Calculated properties

compound & symmetry & measured & functional & density [g/cm³] & energy above competing phases [meV/atom] & cohesive energy [eV/atom] \\
\hline
YBiTe3 & R3m & YBiTe3 (Bi2Te2S type, R-3m): density 6.7 g/cm³ (X-ray density) & r2SCAN+rVV10 & 6.55 & 26 & 3.83 \\
YCd4O10B3 & Cm & - & DFT (r2SCAN) & 5.67 & 5 & 5.32 \\